Compound, Space group, System, Method, Remark, Electron work function [eV]
IrCoSi2(001) surface, P2_1, 4.6 Å thick film, DFT (PBE), "doubtful: the k-mesh, or the interpolation on it, may be too coarse", 4.7
Ga2InP2As(010) surface, Imm2, 6.0 Å thick film, DFT-LDA, -, 5.3
CoNiB2(010) surface, Amm2, 7.2 Å thick film, DFT (PBEsol), -, 5.1
η-MgZn2(10-10) surface, P6_3/mmc, 13.4 Å thick film, DFT (PBEsol), -, 4.0
L12 LaPd3, Pm-3m, "(111) surface, 4.8 Å film", DFT (PBEsol), -, 3.4
PdNiSi2(100) surface, Pmn2_1, 5.1 Å thick film, DFT (PBEsol), -, 4.6
Ru2ZnGe, P4/mmm, "(110) surface, 4.2 Å film", DFT (PBEsol), -, 4.8
Co2Si(100) surface, Pnma, 9.8 Å thick film, r2SCAN meta-GGA, doubtful, 4.4
MgPb(110) surface, P4/mmm, 13.1 Å thick film, DFT (PBE), -, 3.8
WP, -, "(100) slab, ≈9 Å thick, P → Sb substitution at the outermost P sites", DFT (PBE), -, 4.7
AuAg3(11-20) surface, R-3m, 7.2 Å thick film, DFT (PBEsol), -, 4.5
ZrTe5, -, two-dimensional (2D) nanosheet, DFT (PBE), doubtful, 4.4